Simulation summary

Within Ziman's formula (on r²SCAN's electron-phonon coupling, with PBEsol's spin-orbit correction), ZrHfSb [Pnma] is found to have a rise of the phonon-limited resistivity with temperature at 300 K in r2SCAN, with any correction for spin-orbit coupling of 0.352 % per K.
Within r2SCAN, the (331) surface of Sc2CdZn [Fm-3m] is found to have a surface energy of 1.44 J/m².